| Crystal | Space group | Case | Functional | Remark | Result |
|---|---|---|---|---|---|
| aqueous-phase reaction of H2O with Si(SiH₃)₂(OH)-SiH₃ (Si cluster model) that breaks the Si-Si bond | - | model with 2 extra explicit waters, reacting directly in pure water without forming an adduct | DLPNO-CCSD(T)/CBS//B3LYP-D4 plus ωB97M-V/SMD solvation | this method missed its lab check; the change with temperature is unreliable | log10 of the Eyring rate constant per bond (s⁻¹) in pure water at 80 °C -8.9; log10 of the Eyring rate constant per bond (s⁻¹) in pure water at 160 °C -6.6 |
| CeCo4B4-type Rh₄LuB₄ | - | r2SCAN-optimized geometry | r2SCAN meta-GGA | - | ballistic conductance per unit area across the (001) plane 0.466 ×10¹⁵ S/m²; ballistic conductance per unit area across the (100) plane 0.551 ×10¹⁵ S/m²; ballistic conductance per unit area across the (110) plane 0.529 ×10¹⁵ S/m²; ballistic conductance per unit area across the (101) plane 0.568 ×10¹⁵ S/m²; ballistic conductance per unit area across the (111) plane 0.557 ×10¹⁵ S/m² |
| gaseous InH2(SMe) | - | name: dihydrido(methanethiolato)indium | B2GP-PLYP-D3(BJ)//ωB97X-D3(BJ) | not checked against measurements | vertical ionisation energy (VIE) 8.92 eV; adiabatic ionization energy (AIE) 8.43 eV; vertical electron affinity EA_v 0.11 eV; AEA 0.68 eV; vertical detachment energy of the anion 1.47 eV |
| anion dissociation (CoH₂Cl⁻ → CoH₂⁻ + Cl, gas phase) | - | - | ωB97M-V//ωB97X-D3(BJ) | not checked against measurements; unsure, as CCSD(T) disagrees | dissociation energy (T = 0 K) 4.24 eV |
| gaseous GaBr2⁻ | - | singlet, anion of: gallium dibromide | ωB97X-D3(BJ) | - | center-to-ligand Ga-Br separation 2.521 Å; angle subtended at Ga by two Br atoms 98 ° |
| one Li atom on a substrate-free 1T-TiS₂ single layer with an isolated S vacancy in the upper atomic plane of S | - | - | HSE06+rVV10 on r2SCAN+rVV10 geometries | the same calculation in r2SCAN+rVV10 missed its lab check | binding strength at the deepest site, measured from the isolated atom (positive if bound) 3.50 eV; transition-state energy relative to the isolated atom, for passage through the sheet -1.44 eV; most favourable site energy, adatom on the perfect sheet taken as zero -0.22 eV; energy change from an adatom on the pristine sheet to the transition state for crossing the sheet 1.83 eV |
| aqueous [Ni(C4H2O4)(H2O)5] | - | octahedral, triplet, ligand bound by 1 carboxyl O; ligand, in any protonation state: maleate | ωB97M-V/SMD//B3LYP-D4 with no outer waters | - | highest occupied MO energy -9.555 eV; E(LUMO) (may correspond to a diffuse state) 0.604 eV; Gibbs energy of solvation in a continuum solvent -214.7 kJ mol⁻¹; μ 17.20 D |
| SiH₂CH₂CHCH₂* → CH₂CHCH₂* + SiH₂* on Si-terminated RhSi(011) (MnP type, lattice parameters b < a < c) | - | - | harmonic transition-state theory on RPBE//rev-vdW-DF2 | no saddle, as the path falls straight to the products | log₁₀ of the forward rate constant kf (s⁻¹) at 200 °C 12.2; log₁₀ of the forward rate constant kf (s⁻¹) at 300 °C 12.5; log₁₀ of the forward rate constant kf (s⁻¹) at 400 °C 12.8; log10 of the reverse reaction rate per site in s⁻¹ at unit coverages and 300 °C 9.7 |
| dissociation of adsorbed C₂H₂ into adsorbed CHC and H on the Hf/N-terminated HfN(100) surface | - | - | r2SCAN+rVV10//rev-vdW-DF2 | the same calculation in rev-vdW-DF2 missed its lab check; the program warned about an electronic state | energy barrier for the surface reaction from the adsorbed initial state 0.96 eV |
| electron-induced loss of a singly charged iodine cation from gas-phase GeHI₂ leaving neutral GeHI and 2 free electrons | - | - | PBE0-D3(BJ)//ωB97X-D3(BJ) | not checked against measurements | thermochemical threshold Eth(0 K) 11.95 eV |
| molybdenum at the (101̄3)[12̄10] symmetric tilt grain boundary in hcp ruthenium | - | substituted for the most compressed Ru atom, one solute atom per 0.67 nm² of grain boundary | r2SCAN meta-GGA | this method missed its lab check | dopant or impurity segregation energy, bulk Ru substitutional site as zero (negative if trapped) 0.09 eV |
| beta-Si₃N₄ | - | chromium dopant on a silicon site | DD-RSH-CAM | this method missed its lab check | most positive stable charge state 1 e; lower end of the stable charge-state range -2 e |
| amorphous indium gallium zinc oxide with an atomic ratio of In:Ga:Zn = 1:1:4 | - | O atom (bonded to 1 In, 1 Ga and 1 Zn at 1.82 to 2.16 Å), defect-free, melt-quenched sample 3 | r2SCAN meta-GGA | such values missed their lab check; a learned potential made the glass; the sign means little, as η is near 1 | ¹⁷O quadrupole coupling C_Q (eQV_zz/h) 4.84 MHz; EFG asymmetry parameter η 0.91 |
| RuAl | Pm-3m | step along [001] on the (110) surface, unreconstructed, one layer high, from the vicinal (210) surface with terraces 6.3 Å wide, second lowest-energy edge termination in PBEsol at midway chemical potentials, whose least coordinated atom is Ru with 8 neighbours, with 0.5 fewer Al atoms per period than the crystal and its terraces would have, for the Ru atom with 11 neighbours within 3.09 Å | DFT (PBEsol) | - | outward displacement from the bulk position normal to the vicinal surface 0.06 Å; mean signed deviation of bond lengths from their bulk values 0.0 %; occupied d-band center relative to the Fermi level -2.03 eV |
| tetragonal MoSi₂ | I4/mmm | freestanding (001) thin film (t = 0.78 nm), 6 atomic layers thick, terminated on each side by Si 1.29 Å above the next Mo plane before relaxation, ordered top-side O adsorption at 9.7×10¹⁴ atoms/cm² | r2SCAN meta-GGA | partly reconstructed from the ideal cut | separation of atomic planes 1 and 2 from the top after relaxation 1.759 Å; separation of atomic planes 2 and 3 from the top after relaxation 1.192 Å; separation of atomic planes 3 and 4 from the top after relaxation 1.337 Å |
| isolated Ge⁰–Y⁰ atom pair | - | lowest-energy electronic solution found, vs. two non-interacting atoms | scalar-relativistic r2SCAN | not checked against measurements | potential energy of interaction with the atoms 0.3 Å apart 8009.1 eV; potential energy of interaction with the atoms 0.35 Å apart 5401.6 eV; potential energy of interaction with the atoms 0.4 Å apart 3753.6 eV; potential energy of interaction with the atoms 0.45 Å apart 2676.5 eV; potential energy of interaction with the atoms 0.5 Å apart 1974.0 eV; potential energy of interaction with the atoms 0.6 Å apart 1087.0 eV |